Calculated properties

* reactant complex of the gas-phase abstraction Ru(CH2CHCHCH2)(PhEt) + Br → Ru(cyclo[C(CH2CH2)CHCHCHCHCH])(CH2CHCHCH2) + HBr, doublet; PhEt: ethylbenzene: ωB97X-D3(BJ) entropy change from the isolated reactants at 298 K and 1 bar -97.7 J/(mol K), length of the additional Ru-Br bond between the two reactants 2.47 angstrom, Mayer bond order (MBO) of the additional Ru–Br bond linking the reactants 0.78, net charge of the first reactant fragment from Hirshfeld population analysis 0.37 e, net spin population on the first reactant fragment 0.93
* GaAl3P4 in P-43m, interstitial Mg, an ordered alloy: DD-RSH-CAM (remark: a lower state may be missing; this method missed its lab check) trap level Et − Ev (2+/0) 1.93 eV, trap depth Ec − Et (2+/0) 0.53 eV